We ran r2SCAN on a (110)-oriented Cs2MnCl6 surface (Fm-3m) (7.2 Å slab) and found that its largest spin moment on one atom is 2.991 μB. When a molybdenum-on-aluminum substitution (Mo(Al)) in cubic double perovskite strontium aluminum niobate (1-in-4 replacement) is calculated with r2SCAN (remark: doubtful), the largest spin moment on one atom is 1.514 μB. When a neutral beryllium self-interstitial (Be(i)) in BeV2O6 (C2) (36-atom simulation cell) is calculated with r²SCAN+D3(BJ)-ATM (remark: doubtful: differences from other cells or methods may come from unequal k-meshes, smearings or other settings), the largest spin moment on one atom is 0.740 μB. We ran rVV10 on ReOCl4 (I4) and found that its largest spin moment on one atom is 0.376 μB.